DFT results

Electrons in the conduction band of beta-Cu4BaS3 was studied in HSE06 + spin-orbit coupling, where its thermopower at 600 K for a doping level of 1e+18 cm⁻³ equals -457 μV K⁻¹, its thermopower at 600 K for a doping level of 1e+19 cm⁻³ equals -263 μV K⁻¹ and its thermopower at 600 K for a doping level of 1e+20 cm⁻³ equals -102 μV K⁻¹. Al2K2Sb2O7 (space group No. 164) was studied in r²SCAN, where its vibrational frequency with the highest IR intensity equals 741 cm^-1, its integrated IR intensity (strongest peak) equals 4119 km/mol, its summed IR intensity ΣI_IR equals 6973 km/mol and its highest polar longitudinal optical phonon frequency equals 1021 cm^-1.